Simulation summary

According to r2SCAN, LiMoO2(AsO4) (P2_1, No. 4) has a NN As–O separation of 1.67 Å, a NN Mo–O separation of 1.68 Å and a NN Li–O separation of 1.95 Å. According to r2SCAN, Pd8Cu2Si (C2/m) has a plasma frequency ωp of 3.66 eV, an RMS Fermi velocity of 3.82 ×10⁵ m/s, a ρ0 × λ of 16.7 ×10⁻¹⁶ Ω m², a lowest free-carrier plasma energy of 2.74 eV, a maximum plasma frequency of 4.07 eV and a ρ0λ along the best axis of 14.4 ×10⁻¹⁶ Ω m². At the r2SCAN level, Pb2Cd3(SeO3)4I2 (P2/c) shows a hydrostatic pressure coefficient of the energy gap of -67.9 meV/GPa, a calculated hydrostatic deformation potential of the gap (dE_g/dlnV) of 1.80 eV and a modulus of hydrostatic compression of 26.6 GPa. At the r2SCAN level, Sc4PSe2S (P2/m) shows a bulk modulus of 94 GPa. According to r2SCAN+rVV10, the cobalt niobium selenide CoNb2Se6 (C2/m, No. 12) has an average partial charge on cobalt by Bader partitioning of 0.49 e, an average partial charge on niobium by Bader partitioning of 1.64 e and an average partial charge on selenium by Bader partitioning of -0.63 e. According to r2SCAN+rVV10, KCu2VCl8 (P-1) has a calculated energy gap of 0.20 eV. According to r2SCAN+rVV10, MgCd4S5 (R3m) has a hydrostatic pressure coefficient of the energy gap of 36.2 meV/GPa, a calculated hydrostatic deformation potential of the gap (dE_g/dlnV) of -2.26 eV, a calculated V(∂Eg^dir/∂V) of -2.26 eV and a modulus of hydrostatic compression of 62.5 GPa. According to r2SCAN+rVV10, C9H15NO7 (P2_1, No. 4) has a calculated lowest direct bandgap of 3.91 eV.